Formula, Symmetry, System, Method, Result
Ge2 Pt1 Zn1, P-3m1, on the lattice of PtZnSn2, r2SCAN meta-GGA, average DOS within approximately ±0.2 eV of the Fermi level 0.412 states/eV per atom; mean Fermi velocity ⟨v_F⟩ 7.227 10⁵ m/s
Ni1 Rh2, P-3m1, -, DFT (PBEsol), ab-plane unscreened plasma frequency 7.889 eV; c-axis unscreened plasma energy 7.401 eV; directionally averaged resistivity–mean free path product 3.977 10⁻¹⁶ Ω m²; basal-plane resistivity scaling figure of merit (ρ_0λ) 3.986 10⁻¹⁶ Ω m²; product of resistivity and electron mean free path along the c direction 3.958 10⁻¹⁶ Ω m²; Voigt-Reuss-Hill Poisson ratio ν_VRH 0.276